Calculated properties

At the optB86b-vdW+U level, ordered Hf0.75Ti0.25O2 (P4/mmm, No. 123) shows a mean electron effective mass of 1.94 m_e.

According to LDA, wurtzite GaSb (P63mc) has a lowest optical phonon at the zone centre (negative if imaginary) of 38.28 cm⁻¹.